DFT results

According to LDA, trigonal Cd₃Mg₂ZnS₄Se₂ (P3m1) has an average electron effective mass of 0.13 m_0.

At the LDA level, an atomically thin sheet of ZrS₃ (zirconium trisulphide) shows an average electron effective mass of 0.52 m_0.

At the r2SCAN level, monoclinic ZrGe₂Si₃N₈ (Pm) shows an average electron effective mass of 0.55 m_0.

At the SCAN level, an atomically thin sheet of orthorhombic GaTeCl (Pnnm) (2 layers) shows an average electron effective mass of 0.30 m_0.

At the PBE+D3(BJ) level, an atomically thin sheet of Janus SnSSe (3 layers) shows an average electron effective mass of 0.36 m_0.

According to PBEsol, monoclinic MgGe₃O₄ (P2₁/m) has an average electron effective mass of 0.44 m_0.

At the LDA (VWN) level, an atomically thin sheet of tetradymite Bi₂Te₂S (2 layers) shows an average electron effective mass of 0.08 m_0.

According to LDA, an atomically thin sheet of 2H beta-gallium monoselenide (2 layers) has an average electron effective mass of 0.13 m_0.

According to r2SCAN, rhombohedral ScInO₃ (R3c) has an average electron effective mass of 0.40 m_0.

At the LDA level, an atomically thin sheet of In₅GaTe₂Se₄ shows an average electron effective mass of 0.16 m_0.

At the r2SCAN level, cubic aluminium trifluoride shows an average electron effective mass of 0.57 m_0.

According to TPSS, CsRbO2 (Imm2) has an average electron effective mass of 0.61 m_0.